crystal; symmetry; functional; result; experiment
chalcopyrite CuAlSe₂; -; PBEsol; calculated band gap 0.9 eV; band gap 2.72 eV (298 K, direct)
LuCoSi; P4/nmm, No. 129; PBEsol; volume 16 Å³/atom; -
TiAg₂; I4/mmm, No. 139; PBEsol+SOC; magnetic moment 0.2 μB/atom; -
ordered TiS₀.₅Se₁.₅; Pm, No. 6; r2SCAN+D3(BJ); density of states within about 0.2 eV of the Fermi level 0.192 states/eV per atom; -